crystal	case	method	remark	result
the sublimation Al2(CH2SiMe3)4(OSiMe3)2(s) → Al2(CH2SiMe3)4(OSiMe3)2(g) (CH2SiMe3 has SMILES C[Si](C)(C)[CH2-])	molecular crystal, space group P-1, 2 formula units per primitive cell, hypothetical packing copied from the In analogue	PBE0-D4//rev-vdW-DF2	the same calculation in rev-vdW-DF2 missed its lab check on differences between like compounds	static sublimation energy (no vibrations) 138.5 kJ/mol; sublimation enthalpy at 298 K (estimated as the static energy minus 2RT) 133.6 kJ/mol; D4 dispersion part of the static sublimation energy 162.8 kJ/mol
solid Tl(diglyme)(hfac)	molecular crystal, space group Pnma, 4 formula units per primitive cell	r²SCAN+rVV10//rev-vdW-DF2	the same calculation in rev-vdW-DF2 missed its lab check on differences between like compounds	static sublimation energy (no vibrations) 140.3 kJ/mol; sublimation enthalpy at 298 K 135.7 kJ/mol
sublimation 1/2 In2(C8H15N2)2(Me)4(s) → InC10H21N2(g) (C8H15N2 has SMILES CC(C)(C)N=C1CCC[N-]1)	molecular crystal, space group P21/c, Z = 4 in the primitive cell, hypothetical structure based on the Al analogue	r²SCAN+rVV10//rev-vdW-DF2	the same calculation in rev-vdW-DF2 missed its lab check on differences between like compounds; the real compound may be bridged, and far less volatile	static sublimation energy (no vibrations) 116.1 kJ/mol; sublimation enthalpy at 298 K (estimated as the static energy minus 2RT) 111.2 kJ/mol
the sublimation 1/3 Ag3(C5ClF6N2)3(s) → AgC5ClF6N2(g) (C5ClF6N2 has SMILES FC(F)(F)c1n[n-]c(C(F)(F)F)c1Cl)	molecular crystal, space group Pbca, 8 formula units per primitive cell, an ordered model of a disordered crystal	r²SCAN-D4//rev-vdW-DF2	the same calculation in rev-vdW-DF2 missed its lab check on differences between like compounds	static sublimation energy (no vibrations) 265.1 kJ/mol; sublimation enthalpy at 298 K (estimated as the static energy minus 2RT) 260.1 kJ/mol
solid Ca(C9H23N3)(C2H12B2N)2 (C9H23N3 has SMILES CN(C)CCN(C)CCN(C)C, C2H12B2N has SMILES [BH3-][N+]([BH3-])(C)C)	molecular crystal, space group P21/c, Z = 4 in the primitive cell, hypothetical structure based on the Ba analogue	rev-vdW-DF2	this method missed its lab check on differences between like compounds; this functional's sublimation energies depend on the pseudopotentials	static sublimation energy (no vibrations) 147.9 kJ/mol; sublimation enthalpy at 298 K (estimated as the static energy minus 2RT) 142.9 kJ/mol; energy to separate the crystal into unrelaxed molecules 157.2 kJ/mol; energy change of a free molecule on relaxing from its shape in the crystal -9.3 kJ/mol
the sublimation Pb2(hmds)2(OiPr)2(s) → Pb2(hmds)2(OiPr)2(g)	molecular crystal, space group P-1, 1 formula unit per primitive cell	r²SCAN+rVV10//rev-vdW-DF2	the same calculation in rev-vdW-DF2 missed its lab check on differences between like compounds	static sublimation energy (no vibrations) 150.3 kJ/mol; sublimation enthalpy at 298 K 148.0 kJ/mol
the sublimation La2(C2H12B2N)6(s) → La2(C2H12B2N)6(g) (C2H12B2N has SMILES [BH3-][N+]([BH3-])(C)C)	molecular crystal, space group Pna21, 4 formula units per primitive cell, hypothetical packing copied from the Y analogue	rev-vdW-DF2	this method missed its lab check on differences between like compounds; this functional's sublimation energies depend on the pseudopotentials	static sublimation energy (no vibrations) 181.8 kJ/mol; sublimation enthalpy at 298 K (estimated as the static energy minus 2RT) 176.8 kJ/mol; energy to separate the crystal into unrelaxed molecules 214.7 kJ/mol; energy change of a free molecule on relaxing from its shape in the crystal -32.9 kJ/mol
solid Pr(phen)(S2CNEt2)3	P21/c phase, molecular solid, 4 formula units in each primitive cell	r²SCAN+rVV10//rev-vdW-DF2	the same calculation in rev-vdW-DF2 missed its lab check on differences between like compounds	static sublimation energy (no vibrations) 271.0 kJ/mol; sublimation enthalpy at 298 K (estimated as the static energy minus 2RT) 266.0 kJ/mol
solid-phase SeOF₂	molecular crystal, space group Pca21, 4 formula units per primitive cell	r²SCAN+rVV10//rev-vdW-DF2	the same calculation in rev-vdW-DF2 missed its lab check on differences between like compounds; the crystal's bond lengths may be wrong, to judge by measurements	static sublimation energy (no vibrations) 77.0 kJ/mol; sublimation enthalpy at 298 K 72.3 kJ/mol
sublimation 1/2 Al2(C6H15OSi)4H2(s) → AlC12H31O2Si2(g) (C6H15OSi has SMILES CC(C)(C)[Si](C)(C)[O-])	molecular crystal, space group Pbcn, 4 formula units per primitive cell	rev-vdW-DF2	this method missed its lab check on differences between like compounds; this functional's sublimation energies depend on the pseudopotentials	static sublimation energy (no vibrations) 208.4 kJ/mol; sublimation enthalpy at 298 K (estimated as the static energy minus 2RT) 203.4 kJ/mol
solid Y(C11H24N3)(C5H5)2 (C11H24N3 has SMILES CC(C)[N-]C(=NC(C)(C)C)NC(C)C)	molecular crystal, space group Pbca, 8 formula units per primitive cell, hypothetical packing copied from the Er analogue	PBE0-D4//rev-vdW-DF2	the same calculation in rev-vdW-DF2 missed its lab check on differences between like compounds	static sublimation energy (no vibrations) 114.7 kJ/mol; sublimation enthalpy at 298 K (estimated as the static energy minus 2RT) 109.7 kJ/mol; D4 dispersion part of the static sublimation energy 125.3 kJ/mol
solid-phase Be₄(NO₃)₆O	molecular crystal, space group Pa-3, 8 formula units per primitive cell	r²SCAN+rVV10//rev-vdW-DF2	the same calculation in rev-vdW-DF2 missed its lab check on differences between like compounds	static sublimation energy (no vibrations) 149.1 kJ/mol; sublimation enthalpy at 298 K 144.2 kJ/mol
solid Ti(C13H21)2H (C13H21 has SMILES Cc1c(C)c(C)[c-](C(C)(C)C)c1C)	molecular solid, space group P1̄, 4 f.u. per primitive cell, ordered approximation to the disordered crystal	r²SCAN+rVV10//rev-vdW-DF2	the same calculation in rev-vdW-DF2 missed its lab check on differences between like compounds	static sublimation energy (no vibrations) 144.0 kJ/mol; sublimation enthalpy at 298 K (estimated as the static energy minus 2RT) 139.0 kJ/mol